Computed values

| Crystal | System | Method | Remark | Φn (P pointing away from the interface) [eV] | Electron barrier height for polarization directed toward the interface [eV] | Hole Schottky barrier height with polarization pointing away from the interface [eV] | p-type Schottky barrier with polarisation pointing towards the interface [eV] |
|---|---|---|---|---|---|---|---|
| wurtzite AlN(0001) film sandwiched between two Pt(111) electrodes under short-circuit boundary conditions | 8 cation planes thick, fcc Pt strained to fit the film, abrupt single-domain model, with 1/3 N removed for each outermost cation at its top interface, polarized away from the top interface | HSE06 band edges on the r2SCAN+rVV10 line-up | this method missed its lab check; an electrode reconstructed | 2.99 | 3.51 | 2.69 | 2.17 |
| short-circuited metal-ferroelectric-metal capacitor with (001)-oriented Pca21 Hf0.5Zr0.5O2 and RuAl(110) electrodes | 8 cation planes thick, ordered alloy, CsCl-type RuAl strained to fit the film, abrupt single-domain model, polarization counted from cubic fluorite, with 1/2 O removed for each outermost cation at its top interface, polarized away from the top interface | PBEsol on r2SCAN+rVV10 geometries | the same calculation in HSE06 missed its lab check | 1.18 | 1.54 | 2.87 | 2.51 |
| short-circuited Ru(0001)/wurtzite Al0.67Sc0.33N(0001)/Ru(0001) capacitor | 8 cation planes thick, ordered alloy with zigzag chains of the rarer cation, hcp Ru strained to fit the film, abrupt single-domain model, with 1 N added for each outermost cation at its top interface, polarized away from the top interface | LDA on r2SCAN+rVV10 geometries | the same calculation in HSE06 missed its lab check | 2.03 | 1.25 | 0.53 | 1.31 |
| a shorted capacitor of wurtzite Ga0.67Sc0.33N (0001) between Pd(111) electrodes | 8 cation planes thick, ordered alloy with zigzag chains of the rarer cation, fcc Pd strained to fit the film, abrupt single-domain model | HSE06 band edges on the r2SCAN+rVV10 line-up | this method missed its lab check | 2.59 | 2.44 | 1.72 | 1.88 |